Simulation summary

| Compound | Case | Theory | Remark | Result |
|---|---|---|---|---|
| zinc germanium arsenide (101) (I-42d) on zinc silicon arsenide (101) (I-42d), fit 2 | - | r2SCAN+rVV10 | - | work of separation 1.81 J/m²; shortest distance across 2.35 Å; interface dipole -0.01 eV |
| MoSi2N4/molybdenum ditelluride van der Waals heterostructure | - | r2SCAN+rVV10 with HSE06 band edges | this method failed a lab check: barrier for holes | hole barrier from the lower sheet into the upper 0.954 eV |
| ruthenium monosilicide (100) (P213) contacted by dinickel silicide (001) (Pnma) | - | r2SCAN+rVV10 with HSE06 band edges | this method failed a lab check: a barrier's change between two metals on one substrate | electron barrier 0.44 eV; hole barrier 0.26 eV |
| Ru2Si/silicon(110) interface | - | DFT-r2SCAN | - | interface energy -0.16 J/m² |
| a-HfSiO4 with a crystalline HfZr overlayer, with 4.5 interfacial O atoms per nm² | - | DFT-r2SCAN | a learned potential made the glass | work function of the parted electrode 3.721 eV; unrelaxed work of separation 1.944 J/m² |
| cadmium telluride (110) (F-43m) on Ba3As2O8(01-12) (R-3m) | - | r2SCAN+rVV10 | - | work of separation 0.44 J/m²; shortest distance across 2.23 Å; interface dipole 1.07 eV |
| Hf_Ni at the NiSi0.5Ge0.5(10-1)/Si0.5Ge0.5(111) interface | impurity sheet density 1.88×10¹⁴ cm⁻² | DFT-HSE06 | another sort of site lies lower; a lone dopant may differ; an idealized interface; the same calculation in r2SCAN failed its lab check | electron barrier 0.63 eV; hole barrier 0.29 eV |
| Fd-3m Si(111) on Fm-3m Mg2Ge(111) | - | r2SCAN+rVV10 | - | shortest distance across 2.60 Å |
| Ru2Si on AlGaN2(000-1) | - | r2SCAN with HSE06 band edges | this method failed its lab check | electron barrier 1.86 eV; hole barrier 2.33 eV |
| magnesium silicon arsenide (110) (I-42d) contacted by calcium(111) (Fm-3m) | - | r2SCAN+rVV10 with HSE06 band edges | this method failed a lab check: a barrier's change between two metals on one substrate | electron barrier 0.10 eV; hole barrier 1.66 eV |
| copper aluminum ditelluride (110) (I-42d) covered by copper indium diselenide (110) (I-42d), fit 3 | - | r2SCAN+rVV10 with dielectric-dependent hybrid r2SCAN band edges | this method missed its lab check | valence offset (film less substrate) -0.11 eV; conduction offset (film less substrate) -1.57 eV |
| iron platinum (100) (P4/mmm) on lanthanum tantalate (001) (P21/c) | - | r2SCAN+rVV10 | - | shortest distance across 2.02 Å; interface dipole 1.84 eV |